First-principles data

## bare TiN(100), Mo(CO)6 adsorbed on a full inhibitor layer of 3-hexyne (bound by hexyne → C6H9* + ½ H2; 2.8 per nm²), 1.78 nm² cell, gas at 10 Pa
transition-state theory on optB88-vdW//r2SCAN+rVV10 results
remark: not checked against measurements; its electronic state is in doubt; with estimated vibrations
log10 θ_eq of the intact molecule at 250 °C, neglecting reactions: -7.3

## bare Ru(0001) surface, dicobalt hexacarbonyl tert-butylacetylene adsorbed on a full inhibitor layer of aniline (bound by aniline → C6H6N* + ½ H2; 1.9 per nm²), less one molecule per cell,, 1.57 nm² supercell
r2SCAN+rVV10 results
remark: not checked against measurements
molecular adsorption energy, E(surface + molecule) − E(surface) − E(molecule): -7.54 eV